Computed values

* KLaCo4P4 (P4/mmm, #123): PET-OMat isochoric thermal pressure coefficient γ_V (ML potential, 300 K) 2.16 MPa/K
* YbU2ON2 (I4/mmm): PBEsol full-QHA α_V/3 at 300 K (PBEsol) 7.1 ppm/K, proportion of the expansion from γ > 0 modes offset by γ < 0 modes at 300 K in PBEsol 4 %